{"formula": "monoclinic Sc3Rb2F11", "sg": "P2_1/m, no. 11", "xc": "r²SCAN", "E_f [eV per atom]": -4.00}
{"formula": "orthorhombic BiY2TeO8", "sg": "Cmmm, no. 65", "xc": "r²SCAN", "E_f [eV per atom]": -2.25}
{"formula": "cubic GaCu6O8Cl", "sg": "Fm-3m, no. 225", "xc": "r²SCAN", "E_f [eV per atom]": -0.96}
{"formula": "CaMgAg4", "sg": "C2/m", "xc": "r²SCAN", "E_f [eV per atom]": -0.15}